compound & space group & system & method & remark & result & observed \\
\hline
Au$_{2}$PbGa$_{2}$ & P6$_{3}$/mmc & - & r2SCAN+rVV10 & doubtful & DOS within ~0.2 eV of E$_{F}$ 0.329 states/eV per atom & - \\
Ba$_{4}$SSe$_{3}$ & Cmmm & - & PET-OMAD-S (machine-learned potential) & - & lowest zone-center optical phonon frequency (negative if imaginary) 50.63 cm-1 & - \\
Co$_{4}$PdMn & Cm & - & r²SCAN & - & DOS within ~0.2 eV of E$_{F}$ 0.879 states/eV per atom; spin polarisation near the Fermi level -68.19 %; largest on-site spin moment 3.295 μB & - \\
La$_{2}$CI$_{2}$ & P$\bar{3}$m1 & - & HSE12s & - & computed bandgap 0.86 eV & - \\
SrMnZnP & P4/nmm & - & r²SCAN & - & DOS within ~0.2 eV of E$_{F}$ 0.561 states/eV per atom; spin polarisation near the Fermi level -22.91 %; largest on-site spin moment 2.206 μB & - \\
FeGa2Al6 & P-62m & - & SCAN & - & net magnetization 0.06 μB/atom & - \\
Hg$_{5}$ZnS$_{2}$Te$_{4}$ & P3m1 & - & PET-OMat-S (machine-learned potential) & - & E$_{f}$ -0.19 eV atom⁻¹ & - \\
MgHgZn2Te4 & Amm2 & +1% biaxial strain in the (010) plane & MN12-SX & - & computed bandgap 1.28 eV & - \\
IrSn & Pm$\bar{3}$m & - & r²SCAN & - & DOS within ~0.2 eV of E$_{F}$ 1.008 states/eV per atom; mean Fermi speed 4.164 10⁵ m/s; relative total energy (P63/mmc phase taken as zero) 400.1 meV/atom & - \\
NbMo$_{5}$N$_{3}$ & P3m1 & - & r²SCAN & - & DOS within ~0.2 eV of E$_{F}$ 0.519 states/eV per atom & - \\
tetragonal BaTiO3 & P4mm & -2.4% uniaxial strain along [110] & vdW-DF-C09 & - & computed bandgap 1.80 eV & BaTiO3 (P4mm): band gap = 3.3 eV (n-type) \\
CuGe$_{2}$P$_{3}$ & Imm2 & - & r²SCAN & - & DOS within ~0.2 eV of E$_{F}$ 0.046 states/eV per atom; G$_{H}$ 57.92 GPa; Hill-averaged Young's modulus 143.0 GPa; Poisson's ratio ν$_{H}$ in the Hill approximation 0.235; speed of sound (longitudinal, polycrystalline) 6.187 km/s; transverse sound velocity v$_{t}$ of the polycrystalline aggregate 3.643 km/s & - \\